Formula & Method & Interface energy [J/m²] \\
\hline
4H-SiC(000-1) covered by Al & r2SCAN & 1.51 \\
Sc5Si3 on Si(111), with segregated P & r2SCAN & 0.01 \\
Ti3SiC2 on CdS(0001) & r2SCAN & -2.18 \\
CdS(000-1) covered by Nb & r2SCAN & -0.49 \\
CoSi2 on Si(110), with segregated La & r2SCAN & 0.72 \\
Pt5Ga3 on diamond(001) & r2SCAN & 3.92 \\
Cd2SeTe(001) covered by Zr3Ga2 & r2SCAN & -0.38 \\
GaN(0001) covered by NiB & r2SCAN & 1.45 \\
Si(111) covered by ScCu2Ga & r2SCAN & 0.07 \\
BeTe(110) covered by ScRh3 & r2SCAN & -0.14 \\
diamond(111) covered by Zr3In & r2SCAN & 1.00 \\
Y3Si5 on GaAs(001) & r2SCAN & -0.29 \\
AlN(000-1) covered by Au5Sn & r2SCAN & 1.38 \\
InAs(110) covered by MoNi4 & r2SCAN & 0.93 \\
AlGaN2(000-1) covered by Na & r2SCAN & 1.70 \\
Si(110) covered by WSi2, with Er segregation & r2SCAN & 1.13 \\
Si(110) covered by Ta3Sn & r2SCAN & 0.66 \\
diamond(111) covered by VB & r2SCAN & 3.94 \\
La4Rh3 on diamond(110) & r2SCAN & 3.56 \\
YPt3 on AlGaAs2(110) & r2SCAN & 0.27 \\
BP(110) covered by PtAl2 & r2SCAN & 1.87 \\
Si(100) covered by WSi2, with S segregation & r2SCAN & 1.55 \\
AlN(000-1) covered by TaV2 & r2SCAN & 2.30 \\
c-BN(001) covered by ZrCu5 & r2SCAN & 3.19 \\